Computed values

[DFT-PBE] NbMo3N4 [P-6m2], biaxial ε_∥ = -0.5%, (0001) plane: strain-induced change in total energy = 1.149 meV/atom, ⟨σ_∥⟩ (tension positive) = -3.305 GPa
[DFT-r2SCAN] Pb2HfSnO6 [I4mm]: CBM effective mass = 0.32 m_e
[DFT (LDA)] Mo2SSe3 [P-3m1] (remark: doubtful: it includes the strain energy of another functional's geometry): ΔH_f = -0.81 eV/atom
[DFT-r2SCAN] Zr2Nb3N5 [R-3m], 4.5 GPa (remark: doubtful): near-Fermi-level density of states (DOS, window half-width ≈ 0.2 eV) = 0.439 states/eV per atom
[DFT-r2SCAN] Pt2Ga3 [P-3m1]: ΔH_f = -0.65 eV/atom
[DFT-r2SCAN] CaPd2P2 [I4/mmm]: wavenumber of the lowest-lying optical phonon at the Brillouin zone centre (negative if imaginary) = 66.62 cm⁻¹
[HSE06@PBE] Hf3SiO8 [Immm], biaxial ε_∥ = -0.75%, (100) plane: calculated band-gap energy = 4.62 eV
[GLLB-SC] SnGeSeTe [Pm], +1.8% shear strain between [100] and [010]: calculated band-gap energy = 0.94 eV
[DFT-PBEsol] CeCo2Ge2 [I4/mmm]: atomic volume = 15.8 A^3/atom
[rev-vdW-DF2] ruthenium tetroxide [C2/c], +1.6% strain applied along the [001] axis: CBM effective mass = 2.54 m_e
[DFT-PBEsol] Cu3TaTe3Se [R3m], +1.2% biaxial strain in the (10-10) plane: strain-induced change in total energy = 1.015 meV/atom
[RPBE] Hf2SeTe3 [Pm] (remark: doubtful): near-Fermi-level density of states (DOS, window half-width ≈ 0.2 eV) = 0.131 states/eV per atom
[DFT-PBE] HfZrSiGeO8 [I-4m2], +3% uniaxial strain along [110], other dimensions held: calculated band-gap energy = 4.52 eV
[DFT-PBE] ZrNiSi2 [P4/mmm], cell parameters taken from TiNiSi2: near-Fermi-level density of states (DOS, window half-width ≈ 0.2 eV) = 0.400 states/eV per atom, maximum local spin moment = 0.000 μB
[DFT-PBEsol] sphalerite-type cadmium selenide: density ρ = 5.673 g/cc, mean nearest-neighbor separation = 2.630 angstrom, unit-cell parameter a = 6.074 angstrom, shortest distance between cadmium and a neighbouring atom = 2.630 angstrom [observed: density 5.67 g/cm³ (zincblende), a = 6.07 Å (cubic)]
[DFT-PBE] MgCdSn2O6 [R3]: single-crystal elastic constant C13 = 73.37 GPa, single-crystal elastic constant C33 = 178.6 GPa, single-crystal elastic constant C44 = 43.10 GPa, ν (Hill average) = 0.313, aggregate compressional wave velocity V_P = 5.781 km s⁻¹, aggregate shear-wave velocity V_S = 3.018 km s⁻¹
[PET-OMAD-S (machine-learned potential)] InAl2As2Sb [P3m1]: ΔH_f = -0.22 eV/atom
[HSE06@PBE] CsKCl2 [R-3m]: calculated band-gap energy = 6.34 eV
[DFT-r2SCAN] tungsten diselenide, two-dimensional structure, under an in-plane biaxial strain of +2%: E_vac − E_CBM = 4.02 eV
[PBE+D3(BJ)] 2H-SnS2 [P-3m1]: G_VRH = 23.55 GPa, isotropic Young's modulus in the Voigt–Reuss–Hill (VRH) scheme = 58.14 GPa, energy difference ΔE with respect to the Fd-3m phase = -5.20 meV/atom
[DFT-r2SCAN] MoFe2Al [Fm-3m] (remark: doubtful: the cell isn't fully relaxed): net magnetic moment μ = 0.67 Bohr magnetons per atom
[LAK] HgRuP2 [R3m], 1.5 GPa: near-Fermi-level density of states (DOS, window half-width ≈ 0.2 eV) = 0.760 states/eV per atom, mean Fermi velocity ⟨v_F⟩ = 3.834 10⁵ m/s
[DFT-PBEsol] HfZrTa2S8 [P422]: calculated band-gap energy = 0.00 eV
[rSCAN] rock-salt strontium telluride [Fm-3m]: atomic volume = 37.6 A^3/atom
[DFT-PBEsol] HgZnS2 [P3m1], biaxial ε_∥ = -3.6%, (0001) plane (remark: without LO-TO splitting): highest phonon wavenumber at q = 0 (without LO–TO splitting) = 341 cm⁻¹
[DFT-r2SCAN] GaAlNAs [Pmm2], on the lattice of GaAlNP: calculated band-gap energy = 0.00 eV
[PBE0@PBE] Rb4PtPdC4 [P-3m1], +3% biaxial strain in the (0001) plane: calculated band-gap energy = 2.90 eV
[DFT-PBE] GeSi5 [I-4m2], -1% biaxial strain in the (110) plane: calculated direct band gap = 0.506 eV
[DFT (LDA)] BiOBr, sheet: calculated direct band gap = 2.883 eV
[DFT-PBEsol] MnNiC2O6 [R-3]: G_VRH = 56.79 GPa, isotropic Young's modulus in the Voigt–Reuss–Hill (VRH) scheme = 148.1 GPa, single-crystal elastic constant C11 = 253.3 GPa, single-crystal elastic constant C12 = 102.0 GPa, single-crystal elastic constant C13 = 81.88 GPa, single-crystal elastic constant C33 = 146.2 GPa
[DFT-PBE] Sr2CrReO6 [Fm-3m] (remark: doubtful): atomic volume = 12.2 A^3/atom
[GLLB-SC] Ga3AlN4 [Pm], biaxial ε_∥ = -2.25%, (001) plane: CBM effective mass = 0.23 m_e